Task: estimate the DFT (r2SCAN) result for a dilute Te dopant in Ni3Sn4 in C2/m (remark: it replaces Sn; with a chemical potential of 0.0 eV for the replaced atom).
Answer: heat of solution from its element 0.20 eV

Task: estimate the DFT (r2SCAN) result for a dilute Ni dopant in CaCo2Ge2 in I4/mmm (remark: it replaces Co; with a chemical potential of -0.16 eV for the replaced atom).
Answer: heat of solution from its element -0.49 eV

Task: estimate the DFT (r2SCAN) result for a dilute Ru dopant in α-Zr5Si4 (remark: it replaces Zr; with a chemical potential of -0.72 eV for the replaced atom).
Answer: heat of solution from its element -0.01 eV

Task: estimate the DFT (r2SCAN) result for a dilute Cr dopant in BaAu2 in P6/mmm (remark: it replaces Au; with a chemical potential of -0.87 eV for the replaced atom).
Answer: heat of solution from its element 0.88 eV